DFT results

Calculations on La2FeTiO6 in #123 (P = 6 GPa) with GGA-PBE yield a volume per atom of 12 Å3/atom.
Calculations on BiInSe2Te in R3m with PET-OMAD-S+D3(BJ) (machine-learned potential) yield a bulk modulus B of 54 GPa.